Formula & Symmetry & System & Functional & Remark & Result \\
\hline
ZnInGaO4 & R3m & As on O's site, ordered model, (1 Ga + 3 Zn)-coordinated O site, charge -1, no free-carrier scattering, 1e20 defects/cm³, averaged over directions & PBEsol (partly with r2SCAN force constants) + T-matrix and Boltzmann transport & the same calculation in r2SCAN missed its lab check on dopants that give free carriers; the defect's scattering is probably a little low; the change in the bonds probably reaches beyond the atoms calculated; the real, disordered material conducts heat much less well & lattice thermal conductivity at 300 K with defect scattering from force-constant changes only 17.4 W m⁻¹ K⁻¹ \\
zincblende zinc telluride & - & Sn_Te, N_defect = 1e20 cm^-3, charge state -2, free-carrier scattering omitted & HSE06 (partly with r2SCAN force constants) + T-matrix and Boltzmann transport & the same calculation in r2SCAN missed its lab check on dopants that give free carriers; the defect's scattering is probably a little low; the change in the bonds probably reaches beyond the atoms calculated & κ_lat at 300 K with boundary scattering (L = 20 nm) 2.32 W m⁻¹ K⁻¹; κ_lat at 300 K with boundary scattering (L = 100 nm) 4.71 W m⁻¹ K⁻¹; κ_lat at 300 K with boundary scattering (L = 1000 nm) 9.28 W m⁻¹ K⁻¹ \\
zincblende indium arsenide & - & Zn_i, N_defect = 1e20 cm^-3, charge state +2, free-carrier scattering omitted & r2SCAN + T-matrix and Boltzmann transport & this method missed its lab check on dopants that give free carriers; the defect's scattering is probably a little low; the host's gap nearly or wholly closes in this functional & κ_lat at 300 K with boundary scattering (L = 20 nm) 2.59 W m⁻¹ K⁻¹; κ_lat at 300 K with boundary scattering (L = 100 nm) 5.01 W m⁻¹ K⁻¹; κ_lat at 300 K with boundary scattering (L = 1000 nm) 9.48 W m⁻¹ K⁻¹ \\
wurtzite GaN & P63mc & Nb on Ga's site, charge +1, 1 unpaired electron, no free-carrier scattering, 1e20 defects/cm³, averaged over directions & PBEsol (partly with r2SCAN force constants) + T-matrix and Boltzmann transport & the same calculation in r2SCAN missed its lab check on dopants that give free carriers; the defect's scattering is probably a little low; leaves out scattering by the defect's spin or reorientation; from a small supercell, whose images affect the defect strongly; sensitive to a small gap between the defect's levels & lattice thermal conductivity at 300 K with defect scattering from force-constant changes only 110 W m⁻¹ K⁻¹ \\
corundum (alumina) & - & Ta_Al, neutral defect with 2 unpaired electrons, concentration 1 × 10²⁰ cm⁻³ & PBEsol (partly with r2SCAN force constants) + T-matrix and Boltzmann transport & the same calculation in r2SCAN missed its lab check; leaves out scattering by the defect's spin or reorientation; may not be converged in the phonon mesh; sensitive to a small gap between the defect's levels & in-plane (⊥ c) lattice thermal conductivity at 300 K 23.0 W m⁻¹ K⁻¹; phonon thermal conductivity parallel to the c-axis at T = 300 K 22.9 W m⁻¹ K⁻¹ \\
bixbyite indium oxide & - & Au_In, neutral defect on the S6 indium site & r2SCAN + T-matrix and Boltzmann transport & this method missed its lab check & lattice contribution to the thermal conductivity at 300 K with 1 × 10¹⁷ defects per cm³ 13.4 W m⁻¹ K⁻¹; κL at 300 K with 1 × 10¹⁸ defects/cm³ 13.4 W m⁻¹ K⁻¹; phonon contribution to the thermal conductivity at 300 K with 1 × 10¹⁹ defects per cm³ 13.2 W m⁻¹ K⁻¹; kph (300 K, defect conc. 1e20 cm⁻³) 11.8 W m⁻¹ K⁻¹; κL at 300 K with 1 × 10²¹ defects/cm³ 7.46 W m⁻¹ K⁻¹ \\
monoclinic hafnium oxide & - & P_O, O_3c site, defect charge +1, P relaxed to an interstitial-like position next to the vacated site, n_def = 1×10²⁰ cm⁻³, without scattering by free carriers, averaged over x, y and z & HSE06 (partly with r2SCAN force constants) + T-matrix and Boltzmann transport & the same calculation in r2SCAN missed its lab check on dopants that give free carriers; the defect's scattering is probably a little low; the host's anharmonic force constants fit less well than usual & κ_lat at 300 K with boundary scattering (L = 20 nm) 4.48 W m⁻¹ K⁻¹; κ_lat at 300 K with boundary scattering (L = 100 nm) 6.54 W m⁻¹ K⁻¹; κ_lat at 300 K with boundary scattering (L = 1000 nm) 8.96 W m⁻¹ K⁻¹ \\
wurtzite ZnO & P63mc & C on O's site, charge +4, C relaxed off the site, like an interstitial beside a vacancy, no free-carrier scattering, averaged over directions & r2SCAN + T-matrix and Boltzmann transport & this method missed its lab check on dopants that give free carriers; the defect's scattering is probably a little low; rough, as an atom is too loosely held to be harmonic & lattice contribution to the thermal conductivity at 300 K with 1 × 10¹⁷ defects per cm³ 47.8 W m⁻¹ K⁻¹; κL at 300 K with 1 × 10¹⁸ defects/cm³ 45.2 W m⁻¹ K⁻¹; phonon contribution to the thermal conductivity at 300 K with 1 × 10¹⁹ defects per cm³ 33.0 W m⁻¹ K⁻¹; kph (300 K, defect conc. 1e20 cm⁻³) 13.5 W m⁻¹ K⁻¹ \\
beta-Si3N4 & P63/m & As on Si's site, charge -3, As relaxed off the site, like an interstitial beside a vacancy, no free-carrier scattering, 1e20 defects/cm³, averaged over directions & PBEsol (partly with r2SCAN force constants) + T-matrix and Boltzmann transport & the same calculation in r2SCAN missed its lab check on dopants that give free carriers; the defect's scattering is probably a little low; this method makes the pure crystal's conductivity far too high & κ_lat at 300 K with boundary scattering (L = 20 nm) 13.8 W m⁻¹ K⁻¹; κ_lat at 300 K with boundary scattering (L = 100 nm) 22.1 W m⁻¹ K⁻¹; κ_lat at 300 K with boundary scattering (L = 1000 nm) 31.9 W m⁻¹ K⁻¹ \\
diamond cubic silicon & Fd-3m, no. 227 & Ni_Si, charge state -1, 1 unpaired electron, free-carrier scattering neglected, defect concentration 1 × 10²⁰ cm⁻³ & HSE06 (partly with r2SCAN force constants) + T-matrix and Boltzmann transport & the same calculation in r2SCAN missed its lab check on dopants that give free carriers; leaves out scattering by the defect's spin or reorientation; rough, as its electronic state depends on the k-points & lattice thermal conductivity κL at 300 K in the mass-only approximation for defect scattering 127 W m⁻¹ K⁻¹; lattice thermal conductivity at 300 K with defect scattering from force-constant changes only 39.2 W m⁻¹ K⁻¹ \\
3C-silicon carbide & F-43m, no. 216 & Cr_C, charge state +2, 2 unpaired electrons, off-site Cr resembling a vacancy-interstitial pair, free-carrier scattering neglected, defect concentration 1 × 10²⁰ cm⁻³ & HSE06 (partly with r2SCAN force constants) + T-matrix and Boltzmann transport & the same calculation in r2SCAN missed its lab check on dopants that give free carriers; the defect's scattering is probably a little low; leaves out scattering by the defect's spin or reorientation; may not be converged in the phonon mesh; from a small supercell, whose images affect the defect strongly; the force constants are rough & lattice thermal conductivity at 300 K with defect scattering from force-constant changes only 177 W m⁻¹ K⁻¹ \\
2H-aluminum nitride & - & Ni_Al, charge state -1, 2 unpaired electrons, free-carrier scattering neglected, defect concentration 1 × 10²⁰ cm⁻³, directionally averaged & r2SCAN + T-matrix and Boltzmann transport & this method missed its lab check on dopants that give free carriers; the defect's scattering is probably a little low; leaves out scattering by the defect's spin or reorientation & κ_lat at 300 K with boundary scattering (L = 20 nm) 28.5 W m⁻¹ K⁻¹; κ_lat at 300 K with boundary scattering (L = 100 nm) 57.1 W m⁻¹ K⁻¹; κ_lat at 300 K with boundary scattering (L = 1000 nm) 87.1 W m⁻¹ K⁻¹ \\